First-principles data

ReIrGa5Si (space group C2/m)
functional: r²SCAN
bulk modulus: 131 GPa

HfTa2Nb2W12Os2 (space group C2/m)
functional: r²SCAN
bulk modulus: 286 GPa

CaNi5 (space group Cmcm)
functional: r²SCAN
bulk modulus: 109 GPa

BaCaSc6Au8Ge8 (space group P3)
functional: r²SCAN
bulk modulus: 86 GPa